Calculations on the gas-phase dissociative electron attachment e⁻ + Rh(hfac)(cod) → Rh(hfac)⁻ + cod (cod: 1,5-cyclooctadiene, hfac: hexafluoroacetylacetonato) with B2GP-PLYP-D3(BJ)//ωB97X-D3(BJ) (remark: not checked against measurements) yield a thermodynamic threshold energy at 0 K of 2.81 eV.
Calculations on the gas-phase dissociative ionization e⁻ + BMe2(NHMe) → BMe2⁺ + NHMe + 2 e⁻ with CCSD(T)//ωB97X-D3(BJ) (remark: not checked against measurements) yield a thermodynamic threshold energy at 0 K of 11.67 eV.